Calculated properties

With a calculation of effective masses (r2SCAN on HSE06's structure, without spin-orbit coupling), we obtain for cadmium germanium nitride (CdGeN2) (Pna21) an energy separation to the next band at the valence band maximum of 0.00 eV.
Calculations on Sr8AuBi5 (I-4) with r2SCAN+rVV10 yield a calculated band-gap energy of 0.82 eV.
Calculations on ZnIn2SnP4 (I-42m) with r2SCAN+rVV10, for its lowest face yield a surface energy γ of 0.91 J m⁻² and a surface ionization energy of 5.36 eV.
With HSE06 hybrid DFT, we obtain for Na2Pb3I8 (C2/m) a calculated band-gap energy of 3.38 eV.
Calculations on the (101) surface of ThPt2Si2 (P4/nmm) with r2SCAN meta-GGA yield a surface energy of 1.68 J m⁻².
With r2SCAN meta-GGA, we obtain for a neutral In monovacancy in Sr2In3Al (P3m1) (In-rich conditions) a formation energy E_f of 1.83 eV.
Calculations on CuGeAsS (R3m) with the study of doping limits (r2SCAN, against HSE06's band edges) yield an n-type dopability limit below the conduction-band minimum (CBM) of -0.48 eV and a p-type pinning level E_pin − E_VBM of -0.77 eV.
With r2SCAN+rVV10, we obtain for Mg3O(OH)4 (P-3m1) a mass per unit volume of 2.66 g cm⁻³, an energy relative to the most stable decomposition products of 17 meV per atom and a cohesive energy (E_coh) of 4.50 eV/atom.
Calculations on Hg2CdSeS2 (Cmc21) with HSE06+D3 yield a heat of formation of -0.40 eV/atom.
Calculations on cobalt monoboride (CoB) (Pnma) with r2SCAN meta-GGA yield a shear modulus of 164 GPa and a Young's modulus E of 422 GPa.
With GGA-PBEsol, we obtain for TaBe (Cmcm) a heat of formation of -0.16 eV/atom.
Calculations on NpHBr2 (P63/mmc) with HSE06 hybrid DFT yield a calculated Eg^dir of 3.27 eV.